cubic Ag (111) on cubic BeSe (110) | r2SCAN+rVV10 with HSE06 band edges (remark: this method failed a lab check: a barrier's change between two metals on one substrate) | E_c − E_F at the interface 1.42 eV | E_F − E_v at the interface 1.91 eV
BaGe/Ge (111) stack | r2SCAN with HSE06 band edges | E_c − E_F at the interface 0.679 eV | E_F − E_v at the interface -0.0261 eV
rhombohedral Sb2Te3 (0001)/hexagonal MoS2 (0001) interface | r2SCAN+rVV10 with HSE06 band edges | valence band discontinuity ΔE_v (positive if higher in Sb2Te3) 0.852 eV | conduction band discontinuity ΔE_c (positive if higher in Sb2Te3) -0.382 eV
Amm2 BaTiO3(010) on F-43m CdTe(110) | r2SCAN+rVV10 with HSE06 band edges | valence band discontinuity ΔE_v (positive if higher in BaTiO3) -2.09 eV | conduction band discontinuity ΔE_c (positive if higher in BaTiO3) 0.129 eV
GaSe on WSe2 | r2SCAN+rVV10 with HSE06 band edges (remark: this method failed a lab check: barrier for holes) | valence band discontinuity ΔE_v (positive if higher in WSe2) 1.10 eV
AlZr on amorphous SiO2 | r2SCAN with HSE06 band edges (remark: a learned potential made the glass; doubtful) | E_F − E_v at the interface 5.44 eV
cubic La2O3 (110)/cubic Ge (110) interface | r2SCAN+rVV10 | separation work 1.40 J/m^2 | minimum atom–atom distance between film and substrate 1.85 Å | interface dipole potential -2.38 eV
C2/m NbAs2(001) on P-4m2 Ga2AsP(100) [zincblende (110)] | r2SCAN+rVV10 with HSE06 band edges (remark: this method failed a lab check: a barrier's change between two metals on one substrate) | E_c − E_F at the interface 1.31 eV | E_F − E_v at the interface 0.452 eV
interface between PtSn and a-HfO2 | DFT (r2SCAN) (remark: a learned potential made the glass) | Φ_m,vac (separated metal slab) 4.34 eV | unrelaxed work of separation 0.583 J/m^2
tetragonal Y2BiO2 (103) on monoclinic In6S7 (001) | r2SCAN+rVV10 with HSE06 band edges (remark: this method failed a lab check: a barrier's change between two metals on one substrate) | E_c − E_F at the interface -0.0120 eV | E_F − E_v at the interface 0.717 eV
cubic HfN (100)/tetragonal Mg2NF (001) interface | r2SCAN+rVV10 | minimum atom–atom distance between film and substrate 2.18 Å | interface dipole potential 0.936 eV
SrSnO3–SrHf0.25Sn0.75O3 heterointerface, (001) orientation, at the in-plane lattice constant of Sr0.5Pb0.5HfO3 | a dielectric-dependent hybrid with spin–orbit coupling (remark: this method failed a lab check: barrier for electrons) | conduction band discontinuity ΔE_c (positive if higher in SrHf0.25Sn0.75O3) 1.06 eV
cubic Li (110)/cubic ZrRh3 (100) interface, lattice match 4 | r2SCAN+rVV10 | separation work 2.97 J/m^2 | minimum atom–atom distance between film and substrate 2.53 Å | contact potential difference (CPD) -1.54 eV
P63/mmc WS2(0001) on P4/nmm SmSF(001) | r2SCAN+rVV10 with HSE06 band edges (remark: 4f levels left out) | valence band discontinuity ΔE_v (positive if higher in WS2) 1.47 eV | conduction band discontinuity ΔE_c (positive if higher in WS2) 0.937 eV
P-3m1 PtSe2(0001) on Fm-3m PbTe(100) | r2SCAN+rVV10 with HSE06 band edges (remark: this method failed a lab check: a barrier's change between two metals on one substrate) | E_F − E_v at the interface 0.212 eV
β-Al0.25In0.25Ga1.5O3/β-AlIn0.5Ga0.5O3 on β-AlIn0.5Ga0.5O3(001) | a dielectric-dependent hybrid with spin–orbit coupling (remark: this method failed a lab check: barrier for holes) | valence band discontinuity ΔE_v (positive if higher in β-Al0.25In0.25Ga1.5O3) 0.0452 eV
R-3m PtCoO2(0001) on Fd-3m ZnGa2O4(111), fit 3 | r2SCAN+rVV10 | minimum atom–atom distance between film and substrate 2.08 Å | interface dipole potential 2.94 eV
cubic Au (110)/hexagonal SrP (10-10) interface | r2SCAN+rVV10 | minimum atom–atom distance between film and substrate 2.37 Å | interface dipole potential 2.11 eV
cubic Pt (110) on orthorhombic LaRhO3 (100) | r2SCAN+rVV10 with HSE06 band edges (remark: this method failed a lab check: a barrier's change between two metals on one substrate) | E_c − E_F at the interface 1.17 eV | E_F − E_v at the interface 0.972 eV
rhombohedral Sb2TeSe2 (0001)/hexagonal MoTe2 (0001) interface, lattice match 2 | r2SCAN+rVV10 with HSE06 band edges | valence band discontinuity ΔE_v (positive if higher in Sb2TeSe2) 0.0587 eV | conduction band discontinuity ΔE_c (positive if higher in Sb2TeSe2) -0.646 eV
Si0.21875Ge0.78125–Si0.4375Ge0.5625 heterointerface, (001) orientation, at the in-plane lattice constant of Ge | HSE06 with spin–orbit coupling | conduction band discontinuity ΔE_c (positive if higher in Si0.4375Ge0.5625) -0.237 eV | valence band discontinuity ΔE_v (positive if higher in Si0.21875Ge0.78125) 0.123 eV | calculated E_g(Si0.21875Ge0.78125) 0.813 eV | calculated E_g(Si0.4375Ge0.5625) 0.699 eV
Im-3 IrP3(100) on Ibam SiS2(010) | r2SCAN+rVV10 with HSE06 band edges | valence band discontinuity ΔE_v (positive if higher in IrP3) 1.97 eV | conduction band discontinuity ΔE_c (positive if higher in IrP3) -1.21 eV
triclinic Mg2V2O7 (001)/rhombohedral RbHoS2 (11-20) interface | r2SCAN+rVV10 | separation work 0.828 J/m^2 | minimum atom–atom distance between film and substrate 2.20 Å | interface dipole potential 0.363 eV
hexagonal PbI2 (0001) [4H polytype]/cubic CdTe (111)B interface | r2SCAN+rVV10 with HSE06 band edges | valence band discontinuity ΔE_v (positive if higher in PbI2) -1.72 eV | conduction band discontinuity ΔE_c (positive if higher in PbI2) -0.811 eV